Computed values

[transition-state theory on r2SCAN+rVV10] α-cristobalite SiO2(101) with single silanols (one OH per surface Si) at 4.9 per nm², reaction O-Si(nPr)(OMe)2* + H2O → O-Si(OH)(OMe)2* + C3H8 (co-reactant's ligand exchange; following O-H* + Si(nPr)(OMe)3 → O-Si(nPr)(OMe)2* + MeOH; the grafted Si is bonded to one O of the surface), 1.63 nm² cell (remark: this method missed its lab check on barriers; a higher saddle may lie on the way): log rate (base 10, s⁻¹ per free site) with the gas at 1 Torr as the initial state, at 100 °C = -20.1, log rate (base 10, s⁻¹ per free site) with the gas at 1 Torr as the initial state, at 200 °C = -15.5, log rate (base 10, s⁻¹ per free site) with the gas at 1 Torr as the initial state, at 300 °C = -12.4, log rate (base 10, s⁻¹ per free site) with the gas at 1 Torr as the initial state, at 400 °C = -10.2, base-10 logarithm of the rate constant (s⁻¹) at 100 °C, with the adsorbed state as the initial state = -17.0, base-10 logarithm of the rate constant (s⁻¹) at 200 °C, with the adsorbed state as the initial state = -10.8
[transition-state theory on HSE06-D3(BJ)//r2SCAN+rVV10 with a ωB97M-V cluster correction] Si(111), with one H on each top Si atom, etch step (*Si)GeH2Cl + HCl(g) → *SiH + GeH2Cl2(g) (HCl breaking the last Ge-Si back bond), 1.15 nm² cell (remark: r2SCAN+rVV10 missed its lab check on barriers): log10 of the rate of passage through the TS in s⁻¹ per free site from the gas-phase reactant at 1 Torr and 25 °C = -27.4, log10 of the rate of passage through the TS in s⁻¹ per free site from the gas-phase reactant at 1 Torr and 250 °C = -14.5, log10 of the rate of passage through the TS in s⁻¹ per free site from the gas-phase reactant at 1 Torr and 600 °C = -7.6, log10 of the forward rate constant (s⁻¹) at 25 °C, starting from the adsorbed reactant = -21.7, log10 of the forward rate constant (s⁻¹) at 250 °C, starting from the adsorbed reactant = -7.4